Simulation summary

* CNH(a) → NH(a) + C(a), Mo$_{3}$Si(110), Si termination: harmonic transition-state theory on rev-vdW-DF2 (remark: this method missed its lab check on barriers) log₁₀ of the forward rate constant k$_{f}$ (s⁻¹) at 200 °C -0.7, log₁₀ of the forward rate constant k$_{f}$ (s⁻¹) at 300 °C 1.3, log₁₀ of the forward rate constant k$_{f}$ (s⁻¹) at 400 °C 2.7, common logarithm of the rate constant of the back reaction in s⁻¹ per site, at 300 °C and unit coverages 2.8
* surface decomposition of SiCl$_{3}$I* to SiCl$_{2}$I* + Cl* on the Si termination of NiSi$_{2}$(111): harmonic transition-state theory on r²SCAN+rVV10//rev-vdW-DF2 (remark: the same calculation in rev-vdW-DF2 missed its lab check on barriers) log₁₀ of the forward rate constant k$_{f}$ (s⁻¹) at 200 °C 0.6, log₁₀ of the forward rate constant k$_{f}$ (s⁻¹) at 300 °C 2.9, log₁₀ of the forward rate constant k$_{f}$ (s⁻¹) at 400 °C 4.5, common logarithm of the rate constant of the back reaction in s⁻¹ per site, at 300 °C and unit coverages -8.0, log10 of the reactive sticking probability at 300 °C -9.8
* the reaction CNC(CH3)NC* → CNC(CH2)NC* + H* on Ru(0001): harmonic transition-state theory on optB88-vdW//rev-vdW-DF2 (remark: the same calculation in rev-vdW-DF2 missed its lab check on barriers) log₁₀ of the forward rate constant k$_{f}$ (s⁻¹) at 200 °C 1.9, log₁₀ of the forward rate constant k$_{f}$ (s⁻¹) at 300 °C 3.6, log₁₀ of the forward rate constant k$_{f}$ (s⁻¹) at 400 °C 4.8, common logarithm of the rate constant of the back reaction in s⁻¹ per site, at 300 °C and unit coverages 6.4
* SiCl$_{3}$I(a) → SiCl$_{2}$I(a) + Cl(a) on CoSi(100)-Co/Si: harmonic transition-state theory on optB88-vdW//rev-vdW-DF2 (remark: the same calculation in rev-vdW-DF2 missed its lab check on barriers; DFT didn't follow the whole path) log₁₀ of the forward rate constant k$_{f}$ (s⁻¹) at 200 °C 10.2, log₁₀ of the forward rate constant k$_{f}$ (s⁻¹) at 300 °C 10.6, log₁₀ of the forward rate constant k$_{f}$ (s⁻¹) at 400 °C 10.8, common logarithm of the rate constant of the back reaction in s⁻¹ per site, at 300 °C and unit coverages -1.6, log10 of the reactive sticking probability at 300 °C 0.0
* the reaction Nb(CH3)3Cl2* → Nb(CH3)3Cl* + Cl* on Si-terminated NbSi2(10-12): harmonic transition-state theory on r²SCAN+rVV10//rev-vdW-DF2 (remark: the same calculation in rev-vdW-DF2 missed its lab check on barriers; the barrier may be too low, as DFT didn't follow the whole path) log₁₀ of the forward rate constant k$_{f}$ (s⁻¹) at 200 °C 10.9, log₁₀ of the forward rate constant k$_{f}$ (s⁻¹) at 300 °C 11.3, log₁₀ of the forward rate constant k$_{f}$ (s⁻¹) at 400 °C 11.7, common logarithm of the rate constant of the back reaction in s⁻¹ per site, at 300 °C and unit coverages 2.9, log10 of the reactive sticking probability at 300 °C 0.0
* CH$_{3}$CH* + O* -> CH$_{2}$CH* + OH* on Rh (111): harmonic transition-state theory on optB88-vdW//rev-vdW-DF2 (remark: the same calculation in rev-vdW-DF2 missed its lab check on barriers) log10 of the forward rate constant in site⁻¹ s⁻¹ at 200 °C and unit coverages -1.1, log10 of the forward rate constant in site⁻¹ s⁻¹ at 300 °C and unit coverages 1.3, log10 of the forward rate constant in site⁻¹ s⁻¹ at 400 °C and unit coverages 3.0, common logarithm of the rate constant of the back reaction in s⁻¹ per site, at 300 °C and unit coverages 3.4
* C$_{6}$H$_{6}$* → c-[CCHCHCHCHCH]* + H* step on the Mo(110) slab: harmonic transition-state theory on optB88-vdW//rev-vdW-DF2 (remark: the same calculation in rev-vdW-DF2 missed its lab check on barriers) log₁₀ of the forward rate constant k$_{f}$ (s⁻¹) at 200 °C 5.2, log₁₀ of the forward rate constant k$_{f}$ (s⁻¹) at 300 °C 6.7, log₁₀ of the forward rate constant k$_{f}$ (s⁻¹) at 400 °C 7.7, common logarithm of the rate constant of the back reaction in s⁻¹ per site, at 300 °C and unit coverages 7.8, log10 of the reactive sticking probability at 300 °C 0.0
* the reaction RuHCl(CO)3* + H* → RuCl(CO)3* + H2* on Al-terminated RuAl(100): harmonic transition-state theory on rev-vdW-DF2 (remark: this method missed its lab check on barriers) log10 of the forward rate constant in site⁻¹ s⁻¹ at 200 °C and unit coverages 1.7, log10 of the forward rate constant in site⁻¹ s⁻¹ at 300 °C and unit coverages 3.6, log10 of the forward rate constant in site⁻¹ s⁻¹ at 400 °C and unit coverages 4.9, common logarithm of the rate constant of the back reaction in s⁻¹ per site, at 300 °C and unit coverages 3.1
* Al(CH$_{3}$)$_{2}$Cl + CuCl → Al(CH$_{3}$)$_{2}$Cl$_{2}$ + Cu reaction with all species adsorbed on Al-terminated θ-CuAl$_{2}$(001): harmonic transition-state theory on r²SCAN+rVV10//rev-vdW-DF2 (remark: the same calculation in rev-vdW-DF2 missed its lab check on barriers; further bonds break past the saddle) log10 of the forward rate constant in site⁻¹ s⁻¹ at 200 °C and unit coverages 7.1, log10 of the forward rate constant in site⁻¹ s⁻¹ at 300 °C and unit coverages 7.9, log10 of the forward rate constant in site⁻¹ s⁻¹ at 400 °C and unit coverages 8.6
* the reaction CH3C(CH)OH* → CH3C(CH)O* + H* on Ni/Si-terminated NiSi(111): harmonic transition-state theory on optB88-vdW//rev-vdW-DF2 (remark: the same calculation in rev-vdW-DF2 missed its lab check on barriers) log₁₀ of the forward rate constant k$_{f}$ (s⁻¹) at 200 °C 7.1, log₁₀ of the forward rate constant k$_{f}$ (s⁻¹) at 300 °C 8.1, log₁₀ of the forward rate constant k$_{f}$ (s⁻¹) at 400 °C 8.8, common logarithm of the rate constant of the back reaction in s⁻¹ per site, at 300 °C and unit coverages -4.4
* decomposition of O$_{2}$* to 2 O* on Si-terminated Mo$_{5}$Si$_{3}$(110): harmonic transition-state theory on RPBE//rev-vdW-DF2 (remark: it probably has a faster way to split) log₁₀ of the forward rate constant k$_{f}$ (s⁻¹) at 200 °C 12.9, log₁₀ of the forward rate constant k$_{f}$ (s⁻¹) at 300 °C 13.0, log₁₀ of the forward rate constant k$_{f}$ (s⁻¹) at 400 °C 13.0, common logarithm of the rate constant of the back reaction in s⁻¹ per site, at 300 °C and unit coverages -21.6, log10 of the reactive sticking probability at 300 °C 0.0
* elementary step SiF$_{3}$N(CH$_{3}$)$_{2}$* → SiF$_{2}$N(CH$_{3}$)$_{2}$* + F* on Si-terminated MoSi$_{2}$(10-11) (hexagonal phase): harmonic transition-state theory on RPBE//rev-vdW-DF2 (remark: the reactant is unbound in this method, so this means little) log₁₀ of the forward rate constant k$_{f}$ (s⁻¹) at 200 °C -4.9, log₁₀ of the forward rate constant k$_{f}$ (s⁻¹) at 300 °C -2.2, log₁₀ of the forward rate constant k$_{f}$ (s⁻¹) at 400 °C -0.3